optB88-vdW//rev-vdW-DF2 run on the reaction SiHCl3* → SiCl3* + H* on Si-terminated C54-TiSi2(111) precovered with 8.8 CH3 per nm², 1.36 nm² cell (remark: the same calculation in rev-vdW-DF2 missed its lab check on clean surfaces' barriers; the surface itself rearranges; the barrier may be too high, as the path starts above the reactants' lowest state; the layer rearranges into a higher form than its reference, and a lower one may exist; may include a further rebuilding of the surface; a lower path, on which other bonds change too, may exist; the barrier may be too low, as DFT didn't follow the whole path) finished: activation energy (E_a) relative to the adsorbed reactant state = 1.65 eV
HSE run on zinc-blende GaAs in F-43m, Ga on As's site next to Te on As's site, charge 0, spin 1/2, about Cs symmetry, nucleus: As with 4 Ga at 2.43 to 2.49 Å, 3.96 Å from the atom with the most spin, mean of 2 alike (remark: the isotropic part lacks core polarization; in a test radical the isotropic part was over 25% off the all-electron value) finished: ⁷⁵As isotropic hyperfine coupling constant a_iso = 31.3 MHz, b(⁷⁵As) (anisotropic hf term, A∥ = a + 2b) = 9.73 MHz
rev-vdW-DF2 run on β-Si3N4(0001) with 6.0 NH2/nm² and 6.0 NH/nm², band of the Si-N stretch of NH2 bonded to Si (mixed with the motion of the slab's own bonds; 3 modes per cell) at the reacting site after the step N-H* + SiMe3(NMe2) → N-SiMe2(NMe2)* + CH4, computational cell 1.5 nm² in area (remark: the product may have lower forms) finished: average length of the stretching bonds = 1.739 Å
HSE06-D3(BJ) run on alpha-cristobalite SiO2 (101) surface carrying 4.9 × 10¹⁴ single silanols/cm², band of the rock of CH3 bonded to Si (mixed with the motion of the slab's own bonds; the 3rd highest in wavenumber of 3 such; one mode per cell) at the reacting site after the step O-H* + SiMe3(NMe2) → O-SiMe3* + HNMe2, computational cell 1.6 nm² in area (remark: such values missed their lab check in r2SCAN+rVV10; the product may have lower forms; less sure, as it couples to atoms that were held) finished: vibrational frequency in the harmonic approximation = 682 1/cm
HSE run on alpha-CaF2, O_F, total spin moment of 0 μB in the +1 charge state and 1 μB in the 0 charge state finished: (+/0) donor level above the valence band = 2.19 eV, (+/0) donor level below the conduction band = 7.26 eV
PW6B95-D3(BJ)//ωB97X-D3(BJ) run on SiH2Cl2 oxidative addition to [Ru(dmbd)(CO)2] forming [Ru(SiH2Cl)(dmbd)Cl(CO)2] in the gas phase, dmbd: 2,3-dimethylbutadiene (remark: the same calculation in ωB97M-V missed its lab check on transition metals' reaction enthalpies) finished: ΔH_rxn at 298 K = -67.7 kJ/mol
r2SCAN with HSE06 band edges run on MgZn7Se8 in F-43m, #216, H_Se, ordered alloy, 16e, first shell 3 Zn and 1 Mg at 2.47 Å on average, optimal growth conditions for the defect, Δμ_H = -0.71 eV, Δμ_Se = -1.7 eV (elemental reference) (remark: not checked against measurements) finished: E_f(q = +1, E_F = E_VBM) = 0.59 eV, E_f(q = 0, E_F = E_VBM) = 3.01 eV, E_f(q = -1, E_F = E_VBM) = 4.63 eV, formation energy with the Fermi level at midgap = 1.84 eV
HSE06 ΔSCF on r2SCAN geometries run on CuAu-I ordered InGaAs2 in P-4m2, Hg on Ga's site, In and Ga in alternate (001) planes (the real alloy is mostly random), charge -1, atom: As with 1 Ga at 2.42 Å, 2 In at 2.59 Å and 1 Hg at 2.63 Å, 2.6 Å from the defect (remark: such values missed their lab check; one k-point can split like atoms by about 0.3 eV) finished: As 3d core-level shift relative to the perfect crystal = -0.52 eV
HSE run on wurtzite ZnO in P63mc, Na on Zn's site next to S on O's site, in its lowest form at each charge (remark: not checked against measurements) finished: E_f(strained) − E_f(unstrained) for q = +1 at E_F = E_VBM, hydrostatic ΔV/V_0 = -1.5% = 251 meV, E_f(strained) − E_f(unstrained) for q = +1 at E_F = E_VBM, hydrostatic ΔV/V_0 = +1.5% = -259 meV, change in defect formation energy at -2% biaxial strain in the (001) plane for charge state +1, with the Fermi level at the VBM = 233 meV, change in defect formation energy at +2% biaxial strain in the (001) plane for charge state +1, with the Fermi level at the VBM = -333 meV, change in defect formation energy at -1% strain under uniaxial stress along [100] for charge state +1, most favorable orientation, Fermi level at the VBM = -15 meV, change in defect formation energy at +1% strain under uniaxial stress along [100] for charge state +1, most favorable orientation, Fermi level at the VBM = -72 meV
r2SCAN+rVV10//rev-vdW-DF2 run on Hf(HN(CH3)2)(N(CH3)2)Cp(NH) adsorbed on Hf/N-terminated HfN(100) (remark: the same calculation in rev-vdW-DF2 missed its lab check; some starts fell apart, so it may be short-lived) finished: formation energy referenced to solid Hf and gas-phase CH4, NH3 and H2 = 5.03 eV
rev-vdW-DF2 run on bare tetragonal SrTiO3(001), TiO2-ended, ordered monolayer of the sulfonic acid C4H10O3S (R-SO3H → RSO3* + H*, R = butyl, H* on a surface anion), 3-molecule cell, 4.95 molecules/nm² finished: N_gauche in the tails = 0 per cell, number of adsorbate–surface bonds averaged over the molecules = 1.33 per molecule, mean bonding distance between oxygen in the molecule and titanium in the surface = 2.00 Å
r²SCAN run on amorphous Ga2O3, O atom (bonded to 3 Ga at 1.80 to 1.95 Å), defect-free, quenched sample 7 (remark: such values missed their lab check; a learned potential made the glass; the sign means little, as η is near 1) finished: ¹⁷O quadrupole coupling C_Q (eQV_zz/h) = 4.79 MHz, electric field gradient asymmetry parameter = 0.93